{"formula": "ordered Cs2Rb0.5K0.5Bi", "sg": "P-6", "xc": "PBEsol", "formation energy [eV per atom]": -0.39}
{"formula": "AuPd3Lu", "sg": "P1", "case": "P1 atomic arrangement with 39% mixed pairs", "xc": "HSE06", "remark": "doubtful: it includes the strain energy of another functional's geometry", "formation energy [eV per atom]": -0.78}
{"formula": "In4GeSb2Te", "sg": "I-42m", "xc": "PET-OMAD-S+D3(BJ) (machine-learned potential)", "formation energy [eV per atom]": -0.01}
{"formula": "tetramanganese nitride (Mn4N)", "sg": "Pm-3m", "experiment": "formation enthalpy -30.3 kcal/mol, or -0.263 eV/atom (ε, 298.15 K, combustion calorimetry)", "xc": "PBEsol", "remark": "doubtful", "formation energy [eV per atom]": -0.28}
{"formula": "La3AsOS2", "sg": "C2/m", "xc": "PBEsol", "formation energy [eV per atom]": -2.25}
{"formula": "CrCs2ClBr5", "sg": "I4mm", "case": "ferromagnetic configuration", "xc": "AM05", "remark": "doubtful: it includes the strain energy of another functional's geometry", "formation energy [eV per atom]": -1.42}
{"formula": "TaZrLu2N4", "sg": "P2/m", "xc": "r2SCAN", "formation energy [eV per atom]": -1.83}
{"formula": "ordered In0.25Ga0.75N", "sg": "Pmm2", "xc": "PET-OMat-S (machine-learned potential)", "formation energy [eV per atom]": -0.34}